First-principles data

At the r2SCAN+rVV10 level, tetragonal AgBaFSe in P4/nmm shows an average volume per atom of 22.0 Å³ per atom.
At the DFT-PBE level, rhombohedral CrS3Si in R-3 shows a maximum magnetic moment on an individual atom of 2.64 μ_B, a μ0M of 0.00 T and an energy of the lowest non-ferromagnetic order relative to the ferromagnetic state of -68 meV per magnetic atom.
At the DFT-r2SCAN level, hexagonal Ba3BiLi3Pb2 in P-6m2 (spin polarisation off) shows a formation enthalpy of -0.72 eV atom⁻¹.
At the DFT-r2SCAN level, baddeleyite-type O2Ti in P21/c shows a formation enthalpy of -3.29 eV atom⁻¹. Experiment gives O2Ti (phase not stated) a formation enthalpy of -3.246 eV/atom (298.15 K).